Cl6HfKTl (space group P-31c); r²SCAN+rVV10; mean Bader basin volume (K): 21.8 Å³; mean Bader basin volume (Tl): 33.2 Å³; mean Bader basin volume (Hf): 11.4 Å³; mean Bader basin volume (Cl): 34.1 Å³
Cu3Ge2Sr (space group C2/m); r²SCAN; resistivity times mean free path along worst axis: 31.3 ×10⁻¹⁶ Ω m²
K2Te4TlV (space group I-42m); HSE; calculated least direct gap: 1.51 eV; calculated band gap with spin-orbit coupling: 1.38 eV; calculated least direct gap with spin-orbit coupling: 1.38 eV
AlLaNpO6 (space group P-31c); r²SCAN+U; field gradient Vzz (La): -9.70 ×10²¹ V/m²; field gradient's asymmetry (La): 0.00; quadrupole coupling size (La): 48.3 MHz; highest NQR line (La): 10.4 MHz; field gradient Vzz (Al): -0.111 ×10²¹ V/m²; field gradient's asymmetry (Al): 0.00
YPt7Sb2 (space group I4/mmm), 121Sb Mössbauer spectrum; r²SCAN; isomer shift against InSb (Sb): 2.37 mm/s; quadrupole coupling (Sb): 0.52 mm/s; field gradient Vzz (Sb): -1.19 ×10²¹ V/m²; field gradient's asymmetry (Sb): 0.00
Al12La (space group I4/mmm); r²SCAN; nearest neighbours (Al–Al): 2.65 Å; nearest neighbours (La–Al): 3.30 Å
BaScPt2Ga2 (space group P-3m1); r²SCAN; interband ε2 (3 eV): 13; interband ε2 (5 eV): 7.2
Mo2Ti6Zr (space group P-3m1); r²SCAN; mean Bader charge (Zr): 0.31 e; mean Bader charge (Ti): 0.36 e; mean Bader charge (Mo): -1.24 e
Cu4Pt3Sc2 (space group C2/m); r²SCAN; electrons per atom (filled shells, Sc 3d): 1.9; band centre from the Fermi level (filled shells, Sc 3d): -2.94 eV; electrons per atom (filled shells, Pt 5d): 9.1; band centre from the Fermi level (filled shells, Pt 5d): -3.49 eV; electrons per atom (filled shells, Cu 3d): 9.7; band centre from the Fermi level (filled shells, Cu 3d): -2.83 eV
NASICON-type O24P6PbTi4; r²SCAN; electron mass (in the ab plane): 31 m_e; electron mass (along c): 10 m_e
C9H16CuN2O7 (space group P-1); r²SCAN+rVV10; energy of formation: -0.55 eV per atom
MoNb3 (space group Fm-3m); r²SCAN; unscreened plasma energy of free electrons: 8.59 eV; lowest plasmon: 10.92 eV; plasmonic quality −ε1/ε2 at 633 nm: 0.12; sunlight absorbed by an opaque piece: 31 %; daylight through a 10 nm film: 18 %; mean interband ε2 from 800 to 2500 nm: 21
InPd2Sc6 (space group Immm); r²SCAN; energy of formation: -0.56 eV per atom
BiSb3Te6 (space group P21/m); r²SCAN+rVV10; mean Bader charge (Bi): 0.76 e; mean Bader charge (Sb): 0.61 e; mean Bader charge (Te): -0.43 e
Al2Au4MgSc (space group R-3m); r²SCAN; elastic constant (C11): 174 GPa; elastic constant (C12): 101 GPa; elastic constant (C13): 99.1 GPa; elastic constant (C33): 138 GPa; elastic constant (C44): 27.2 GPa; elastic constant (C14): -14.6 GPa
F7SbSr (space group P-1); r²SCAN shifted to the HSE06 gap; refractive index at 589 nm (at 37° from c): 1.44; refractive index at 589 nm (at 27° from a): 1.45; refractive index at 589 nm (at 55° from b): 1.46